Calculated properties

CoNi3Si8 (C2/m), +1.5% uniaxial strain along [010]; DFT-PBE; density of states within about 0.4 eV of the Fermi energy: 0.196 states/eV per atom
Ba3ZrTi2S9 (P4mm); DFT-PBEsol; density of states within about 0.4 eV of the Fermi energy: 0.164 states/eV per atom
MoCoAl$_{10}$ (R-3, rhombohedral); DFT-PBEsol; density of states within about 0.4 eV of the Fermi energy: 0.484 states/eV per atom
AlB$_7$P$_8$ (Imm2, orthorhombic), at 0.5 GPa; optB88-vdW; density of states within about 0.4 eV of the Fermi energy: 0.045 states/eV per atom
L12 Pt3Mn (Pm-3m), no spin; DFT-PBEsol; density of states within about 0.4 eV of the Fermi energy: 1.985 states/eV per atom
ZrMoPt$_4$Si$_6$ (Pm, monoclinic); WC; density of states within about 0.4 eV of the Fermi energy: 0.283 states/eV per atom
WV$_7$N$_8$ (P-3m1, trigonal); RPBE; density of states within about 0.4 eV of the Fermi energy: 0.417 states/eV per atom
ReMo3S8 (Pmm2); optB88-vdW; density of states within about 0.4 eV of the Fermi energy: 0.257 states/eV per atom